According to r2SCAN + one-dimensional multiphonon theory with HSE06 coupling, a Ti-site vacancy in anatase (titanium(IV) oxide) (μ$_{tot}$(q = -3) = 1 μB, μ$_{tot}$(q = -4) = 0 μB) (remark: one charge is never the lowest (negative U); the host also self-traps holes; from an extrapolated curve; near or past the s-wave limit, so it only shows fast capture; such values missed their lab check badly, and real capture can be far faster) has a direct multiphonon capture cross-section at 300 K (hole capture at charge -4) of 1.6e-14 cm². According to HSE06 + one-dimensional multiphonon theory, Al on the Hf site in orthorhombic hafnium(IV) oxide (Pca2$_{1}$) (μ$_{tot}$(q = 0) = 1 μB, μ$_{tot}$(q = -1) = 0 μB) (remark: the same atoms are lower as another defect; from an extrapolated curve; near or past the s-wave limit, so it only shows fast capture; such values missed their lab check badly, and real capture can be far faster) has a direct multiphonon capture cross-section at 300 K (hole capture at charge -1) of 2.1e-13 cm², a direct multiphonon capture cross-section at 150 K (hole capture at charge -1) of 4.4e-13 cm², a direct multiphonon capture cross-section at 450 K (hole capture at charge -1) of 1.3e-13 cm², a direct multiphonon capture coefficient at 300 K (hole capture at charge -1) of 1.3e-06 cm³/s and an activation energy of the capture cross-section near 300 K (hole capture at charge -1) of -0.03 eV. According to HISS + one-dimensional multiphonon theory with HSE06 coupling, the complex formed by a C-on-Si antisite and F on the C site in 4H-carborundum (P6$_{3}$mc) (hexagonal (h) Si site and quasicubic (k) C site, spin moment 0 μB (q = +3) and 1 μB (q = +2), metastable at q = +3) (remark: the repulsion is overstated; such values missed their lab check badly, and real capture can be far faster) has a direct multiphonon capture cross-section at 300 K (hole capture at charge +2) of 2.9e-22 cm². At the HSE06 + one-dimensional multiphonon theory level, the complex formed by Hf on the Al site and a N-site vacancy in aluminium nitride (μ$_{tot}$(q = -1) = 1 μB, μ$_{tot}$(q = -2) = 0 μB) (remark: other routes probably dominate; such values missed their lab check badly, and real capture can be far faster) shows a direct multiphonon capture cross-section at 300 K (electron capture at charge -1) of 4.1e-21 cm², a direct multiphonon capture cross-section at 150 K (electron capture at charge -1) of 9.9e-22 cm², a direct multiphonon capture cross-section at 450 K (electron capture at charge -1) of 7.5e-21 cm², a direct multiphonon capture coefficient at 300 K (electron capture at charge -1) of 8.8e-14 cm³/s and an activation energy of the capture cross-section near 300 K (electron capture at charge -1) of 0.04 eV. According to HISS + one-dimensional multiphonon theory with HSE06 coupling, interstitial H in zinc-blende ZnS (F-43m) (net spin 0 μB at charge +1 and 1 μB at charge 0) (remark: a lower electronic state was found; one charge is never the lowest (negative U); one vibration describes it poorly; such values missed their lab check badly, and real capture can be far faster) has a direct multiphonon capture cross-section at 300 K (hole capture at charge 0) of 9.3e-18 cm². According to r2SCAN + one-dimensional multiphonon theory with HSE06 coupling, Ni on the La site in hexagonal lanthanum sesquioxide (P$\bar{3}$m1) (net spin moment: 2 μB for charge -1, 1 μB for charge -2, metastable defect configuration for charge -1) (remark: it has rearranged away from the named sites; the host also self-traps holes; other routes probably dominate; such values missed their lab check badly, and real capture can be far faster) has a direct multiphonon capture cross-section at 300 K (hole capture at charge -2) of 3e-19 cm². At the HISS + one-dimensional multiphonon theory with HSE06 coupling level, the complex formed by N on the O site and the H interstitial in zinc monoxide (net spin moment: 1 μB for charge +1, 0 μB for charge 0, metastable defect configuration for charge 0) (remark: the carrier changes its orbital on the way; one vibration describes it poorly; other routes probably dominate; such values missed their lab check badly, and real capture can be far faster) shows a direct multiphonon capture cross-section at 300 K (electron capture at charge +1) of 1e-23 cm². According to HSE06 + one-dimensional multiphonon theory, the complex formed by an As-on-Ga antisite and a Ga-site vacancy in gallium monoarsenide (μ$_{tot}$(q = 0) = 1 μB, μ$_{tot}$(q = -1) = 0 μB) (remark: from an extrapolated curve; other routes probably dominate; such values missed their lab check badly, and real capture can be far faster) has a direct multiphonon capture cross-section at 300 K (electron capture at charge 0) of 2.1e-23 cm², a direct multiphonon capture cross-section at 450 K (electron capture at charge 0) of 2.2e-21 cm², a direct multiphonon capture coefficient at 300 K (electron capture at charge 0) of 1e-15 cm³/s and an activation energy of the capture cross-section near 300 K (electron capture at charge 0) of 0.33 eV. According to HISS + one-dimensional multiphonon theory with HSE06 coupling, the complex formed by Zr on the Si site and Zr on the Si site in quartz (silicon(IV) oxide) (P3$_{2}$21) (net spin moment: 0 μB for charge 0, 1 μB for charge -1, metastable defect configuration for charge -1) (remark: the same atoms are lower as another defect; the pair isn't bound at some charges; one vibration describes it poorly; such values missed their lab check badly, and real capture can be far faster) has a direct multiphonon capture cross-section at 300 K (electron capture at charge 0) of 2.3e-15 cm². At the DD-r2SCAN + one-dimensional multiphonon theory with HSE06 coupling level, C on B's site in h-BN (P63/mmc) (net spin 1 μB at charge 0 and 0 μB at charge -1) (remark: near or past the s-wave limit, so it only shows fast capture; such values missed their lab check badly, and real capture can be far faster) shows a direct multiphonon capture cross-section at 300 K (electron capture at charge 0) of 1e-13 cm². According to HSE06 + one-dimensional multiphonon theory, the complex formed by Ta on the Hf site and the H interstitial in ordered Hf$_{0.5}$Zr$_{0.5}$O$_{2}$ (Pc) (net spin moment: 1 μB for charge +1, 0 μB for charge 0, metastable defect configuration for charge +1) (remark: one charge is never the lowest (negative U); a lower electronic state was found; one vibration describes it poorly; other routes probably dominate; such values missed their lab check badly, and real capture can be far faster) has a direct multiphonon capture cross-section at 300 K (electron capture at charge +1) of 5.2e-15 cm², a direct multiphonon capture cross-section at 150 K (electron capture at charge +1) of 2.5e-15 cm², a direct multiphonon capture coefficient at 300 K (electron capture at charge +1) of 4.5e-08 cm³/s and an activation energy of the capture cross-section near 300 K (electron capture at charge +1) of 0.04 eV. At the DD-r2SCAN + one-dimensional multiphonon theory with HSE06 coupling level, S on the O site in beta-gallium sesquioxide (C2/m) (O site with 3 Ga ligands, mean bond length 1.91 Å, net spin moment 0 μB when the charge is +2 and 1 μB when it is +1) (remark: a lower electronic state was found; one charge is never the lowest (negative U); one vibration describes it poorly; from an extrapolated curve; other routes probably dominate; such values missed their lab check badly, and real capture can be far faster) shows a direct multiphonon capture cross-section at 300 K (electron capture at charge +2) of 2.5e-14 cm².